DFT results

Ag4Pd2GaAl (P-6m2) was studied in AM05 (remark: doubtful: it includes the strain energy of another functional's geometry), where its enthalpy of formation equals -0.2 eV/atom. Cs2AsBr5 (I4mm, no. 107) was studied in SCAN+rVV10, where its enthalpy of formation equals -1.5 eV/atom. Within DFT-HSE06, cubic LuAl (Pm-3m) is found to have a volume per atom of 22 A^3/atom. Within DFT-PBEsol, CdHg3Se3Te (R3m) is found to have a bulk modulus B<sub>0</sub> of 48 GPa.